Compound, Space group, Case, Theory, Remark, Defect formation energy [eV]
UFe8Al4, C2/m, "neutral U-on-Fe antisite (site 2 of 2), 26-atom cell, from the pure elements", rMS-RPBEl, doubtful: it includes the strain energy of another functional's geometry, -1.35
AlLa2SrO, "P4/mmm, tetragonal", "neutral antisite Sr on the Al sublattice, pure-element reservoirs, 30-atom supercell", r2SCAN+SOC, doubtful: it includes the strain energy of another functional's geometry, 3.34
Ni4RhNb, "F-43m, cubic", "neutral Ni vacancy, pure-element reservoirs, 24-atom supercell", r²SCAN, -, 1.51
PtCuSb, "F-43m, cubic", "neutral Cu vacancy, pure-element reservoirs, 24-atom supercell", GGA-PBEsol, -, 0.31
Ga5In3Se5S3, "P3m1, trigonal", "neutral antisite S on the Se sublattice (site 2 of 5), pure-element reservoirs, 64-atom supercell", HSE06+D3(BJ), doubtful: it includes the strain energy of another functional's geometry, -0.18
RuAgKF6, "P312, trigonal", "neutral H in an interstitial position, pure-element reservoirs, 27-atom supercell", GGA-PBEsol, -, -0.23
AlB2N3, "Pm, monoclinic", "neutral Al vacancy (site 1 of 2), pure-element reservoirs, 48-atom supercell", SevenNet-0 (machine-learned potential), -, 6.97
WV4Zr, "F-43m, cubic", "neutral W vacancy, pure-element reservoirs, 24-atom supercell", HSE, doubtful: it includes the strain energy of another functional's geometry, 4.83